DFT results

r²SCAN ΔSCF on r²SCAN+rVV10 geometries predicts that an N atom (in C4H13N2Si; bonded to 2 C and Si) of the adsorbed product of the step O-H* + SiH(NMe2)3 → O-SiH(NMe2)2* + HNMe2 on SiO₂(101) (α-cristobalite, single SiOH: 4.9 nm⁻²) (adsorbed at a surface density of 0.61 × 10¹⁴ per cm²) (remark: its lab check passed, but had no case like this; the product may have lower forms) has a N 1s BE (vs. E_vac of the adsorbate-free surface, one-point calibration to experiment) of 404.25 eV.
HSE06 ΔSCF on r²SCAN+rVV10 geometries gives an N atom (bonded to 2 C and Hf; one of 3 alike) of intact adsorbed Hf(NMe2)4 on amorphous Si3N4 with 4.3 NH2 and 4.3 NH per nm² (coverage 0.86 per nm²) (remark: its lab check passed, but had no case like this; one small patch, and a learned potential made the glass; the surface is metastable, as it has a lower form; a bond of the surface opens) a N 1s BE (vs. E_vac of the adsorbate-free surface, one-point calibration to experiment) of 402.27 eV and a N 1s binding energy shift relative to the substrate peak of 1.20 eV.